At the r²SCAN level, Rb2GeIr3O12 (R-3m) shows a maximum local moment m_max of 0.68 μ_B, a magnetic polarization J of 0.00 T, a magnitude of the spin polarization at the Fermi level of 0.00 % and an energy advantage of parallel spin alignment over the best alternative arrangement of -19 meV per magnetic atom.
At the r²SCAN+U level, YPtCrO5 (P21/c) shows a formation energy per atom of -2.28 eV atom⁻¹.
According to r²SCAN, Mg5B2 (Pmmm) has a calculated bandgap of 0.00 eV.
At the HSE06 level, AgCuFe₂Te₄ (I-4, tetragonal) shows a calculated lowest direct bandgap of 1.09 eV and a bandgap calculated with spin–orbit coupling (SOC) of 0.91 eV.
At the r²SCAN+rVV10 level, CdGaAsO (R3, rhombohedral) shows a mass per unit volume of 5.98 g/cm3, a formation energy with respect to competing phases of 55 meV/atom and an E_coh per atom of 3.54 eV atom⁻¹.
According to r²SCAN+rVV10, Bi₃SbPo₂Te₄ (R-3m, rhombohedral) has a formation energy per atom of -0.18 eV atom⁻¹.
According to HSE06, NiCoMnMo₄B₇N₇S₈Cl₆ (P-3, trigonal) has a calculated bandgap of 1.50 eV.
At the r²SCAN+rVV10 level, FeBi (C2/m) shows a volume per atom of 23.2 Å^3/atom.
At the r²SCAN level, Li₂LaV₂O₆ (P4/mmm, tetragonal) shows a modulus of elasticity in shear of 98 GPa and a Young modulus of 249 GPa.
According to r²SCAN, Ti₂RhCu₂Ge₂Si₂ (Pmmn, orthorhombic) has a volume per atom of 14.9 Å^3/atom.
According to r²SCAN+U, Li4Co3CrO8 (R-3m) has a mass per unit volume of 4.90 g/cm3 and a formation energy with respect to competing phases of 4 meV/atom.
At the PBEsol level, the (112) surface of VFe (I4/mcm) (remark: perhaps lowered by a distortion) shows a specific surface energy of 2.58 J/m^2.
At the r²SCAN level, ScTi₃N₅ (P3m1, trigonal) shows a magnetization M of 0.00 Bohr magnetons per atom.
At the r²SCAN level, Na3LiFe4O12 (R3) shows a volume per atom of 10.5 Å^3/atom.
According to r²SCAN+rVV10, V₃AlBi (I4/mmm, tetragonal) has a magnetization M of 0.00 Bohr magnetons per atom.
At the r²SCAN+U level, Sc₂GaTiO₆ (P31m, trigonal) shows a formation energy per atom of -3.26 eV atom⁻¹.
At the r²SCAN+U level, ScMoO₃ (R3c, rhombohedral) shows a magnetization M of 0.00 Bohr magnetons per atom.
At the r²SCAN+rVV10 level, Sn₃Se₅ (C2/m, monoclinic) shows a formation energy per atom of -0.43 eV atom⁻¹.
At the r²SCAN+rVV10 level, PdScAlTe5 (P3m1) (remark: without spin-orbit coupling) shows a calculated bandgap of 0.14 eV.
At the r²SCAN+U+rVV10 level, LaFeSnO5 (P21/c) shows a formation energy per atom of -2.39 eV atom⁻¹.
According to r²SCAN, Ti7MnAl24 (Pm-3m) has a modulus of elasticity in shear of 78 GPa and a Young modulus of 190 GPa.
According to r²SCAN, Sr₂Al₂HfO₇ (P-42₁m, tetragonal) has a modulus of elasticity in shear of 33 GPa and a Young modulus of 89 GPa.
At the r²SCAN level, Mn₂InC (P6₃/mmc, hexagonal) shows a mass per unit volume of 7.63 g/cm3, a formation energy with respect to competing phases of 52 meV/atom, an E_coh per atom of 4.18 eV atom⁻¹ and an electronic density of states at the Fermi level N(EF) of 0.27 per eV per atom.
According to r²SCAN, NdTi₅Sb (R3m, rhombohedral) has a mass per unit volume of 5.54 g/cm3, a formation energy with respect to competing phases of 37 meV/atom and an electronic density of states at the Fermi level N(EF) of 0.52 per eV per atom.